First-principles data

Within TASK, an S vacancy with 2 H atoms added near the interface between amorphous Al<sub>2</sub>O<sub>3</sub> and monolayer MoS<sub>2</sub> (z = 1.5 Å into the MoS<sub>2</sub> monolayer, with z = 0 at interface 1) (remark: one site in one model; shallow levels aren't counted) is found to have a stable charge state with the Fermi level at the VBM of monolayer MoS<sub>2</sub> of 2 e and an energetically most favourable defect charge with the Fermi level at the CB edge of a single MoS<sub>2</sub> layer of 0.00 e.